{"formula": "Y-In-Sn compound YInSn2", "sg": "P4/mmm", "case": "(221) surface plane", "xc": "DFT (PBEsol)", "work function φ [eV]": 3.9}
{"formula": "V3ON", "sg": "R-3", "case": "(11-23) surface plane", "xc": "DFT (r2SCAN)", "work function φ [eV]": 4.1}
{"formula": "Ni6Si2B", "sg": "P-62m", "case": "(20-21) surface plane, non-spin-polarized", "xc": "DFT (r2SCAN)", "work function φ [eV]": 4.9}
{"formula": "Mg5PdSi", "sg": "P4/mmm", "case": "(100) surface", "xc": "DFT (r2SCAN)", "work function φ [eV]": 3.4}